Simulation summary

MgSnN2 in P3m1, on the lattice of MgGeN2; PET-OMat-S (machine-learned potential) (remark: without LO-TO splitting); highest-frequency Γ mode without LO–TO splitting 736 cm⁻¹
In2Sb2S3Te3, free-standing 2D crystal; DFT-PBEsol; electron affinity 4.76 eV
Hf3Zr2C2N3 in No. 160, biaxially strained by +0.8% in the (0001) plane; PET-OMAD-S (machine-learned potential); E_strained − E_unstrained 2.016 meV/atom; mean in-plane stress (negative in compression) 3.360 GPa
ZrSiC2 in P63mc; PET-OMat-S (machine-learned potential); frequency of the lowest Γ-point optical mode (negative values denote imaginary frequencies) 52.92 cm⁻¹
Ni4N in No. 215, +2% biaxial strain in (001), no Poisson relaxation; PET-OMAD-S (machine-learned potential); E_strained − E_unstrained 9.698 meV/atom; mean in-plane stress (negative in compression) 7.130 GPa
LaFe4Sb12 in Im-3; DFT-PBE; largest atomic spin magnetic moment 0.331 μB
ScAlN2 in No. 12, +1.6% biaxial strain in (010), no Poisson relaxation; DFT (LDA); E_strained − E_unstrained 8.962 meV/atom; mean in-plane stress (negative in compression) 8.972 GPa
AuCuSn8 in No. 21, +2% [100] uniaxial strain; PBE+D3(BJ) (remark: doubtful); mean density of states in a window of roughly ±0.2 eV centred on E_F 0.468 states/eV per atom
rhombohedral Ba2BiTaO6, biaxially strained by -1.5% in the (10-10) plane; DFT-PBEsol; E_strained − E_unstrained 3.561 meV/atom; mean in-plane stress (negative in compression) -2.684 GPa
GeSiCSn in P3m1; PBEsol+SOC; mean density of states in a window of roughly ±0.2 eV centred on E_F 0.075 states/eV per atom
SnWO5 in No. 6, [100], [010] shear strain component = +3.6%; DFT-PBE (remark: doubtful: the cells may differ in a second way, such as a distortion that only some of them made, so their differences needn't come from the stated change); average nearest-neighbor distance ⟨d_NN⟩ 1.898 Å
Sn4S5Te2Se, sheet, +1% biaxial strain in its plane; DFT-PBE; mean density of states in a window of roughly ±0.2 eV centred on E_F 0.143 states/eV per atom; E_strained − E_unstrained 1.458 meV/atom; average in-plane stress σ_2D (+ tensile, − compressive) 0.689 N/m